## amorphous phase of InGaZnO4 (270 K/ps quench), Zn atom (bonded to 4 O; to 3 O without the defect; 3.68 Å from the defect) at interstitial H (charge -1; as a hydroxyl; nearest metals Zn at 2.4 Å, Ga at 2.4 Å, Ga at 2.8 Å, Ga at 3.4 Å and Ga at 3.6 Å)
r2SCAN results
remark: such values missed their lab check; a learned potential made the glass; metals trap two of the electrons, and in HSE06 such forms are almost never as stable as charge +1; includes a lasting rearrangement of the glass
C_Q(⁶⁷Zn): 41.3 MHz
quadrupolar asymmetry: 0.11

## the reaction CH3CNHCH3* → CH3CNHCH2* + H* on Ru(10-15)
optB88-vdW//rev-vdW-DF2 results
remark: the same calculation in rev-vdW-DF2 missed its lab check
energy barrier for the surface reaction from the adsorbed initial state: 0.72 eV

## HfF4(100) surface, reaction Hf(THF)* + 4 F* → Hf vacancy + HfF4(THF)(g) at a top Hf atom (originally bonded to 6 F), 1.52 nm² cell
RPBE//r²SCAN+rVV10 results
remark: not checked against measurements
etch product desorption energy: 0.63 eV

## reaction TiF* + H* → Ti* + HF* on Al-terminated γ-TiAl(110)
optB88-vdW//rev-vdW-DF2 results
remark: this method puts whole depositions too far uphill
reaction energy at infinite separation of the adsorbed species: 2.58 eV

## pristine Cu(111), ordered monolayer of the alkyne C12H5F17 (R-C≡CH → RCC* + ½ H2, R = 1H,1H,2H,2H-perfluorodecyl), 2.6 molecules per nm², 1 per cell
r²SCAN+rVV10 on rev-vdW-DF2 geometries results
remark: this kind of calculation missed its lab check; such changes were mostly too negative
work function change upon coating: -0.21 eV

## Cu substituting for Al at the coincidence interface of Al-terminated θ-CuAl2(001) with TiN(001), substituting for Al 1.7 Å from the interface plane, one antisite atom per 0.72 nm², matched at 1:4 surface cells, rotated by 0°, TiN strained by 0.3% and 0.3%
r2SCAN results
remark: not checked against measurements; an idealized interface, with no sites tried inside the TiN; the antisite atom relaxes over 1 Å off that site
segregation energy relative to a substitutional site in bulk CuAl2 (negative = favorable segregation): -0.38 eV

## β-Si3N4(0001) with 6.0 NH2/nm² and 6.0 NH/nm², band of the N-H stretch of weakly hydrogen-bonded NH bonded to two Si (2 modes per cell) at the reacting site before the step N-H* + MoCl5 → N-MoCl4* + HCl, 1.5 nm² cell
rev-vdW-DF2 results
remark: such values missed their lab check in r2SCAN+rVV10
ω_harm (intensity-weighted mean): 3260 cm⁻¹

## Rh6Sn4B (P63/mmc), r2SCAN structure
PBEsol + Boltzmann transport with a constant mean free path results
remark: the same calculation in r2SCAN missed its lab check; a component's sign depends on the scattering that is assumed; so anisotropic that a polycrystal's value can lie far from the mean
ordinary low-field Hall coefficient R_H for B ∥ a at 295 K (negative for electrons): 8.88 ×10⁻¹⁰ m³/C
low-field ordinary Hall coeff. (295 K, B ∥ c, n-type negative): 1.41 ×10⁻¹⁰ m³/C
orientationally averaged weak-field ordinary Hall coefficient at 295 K: 6.39 ×10⁻¹⁰ m³/C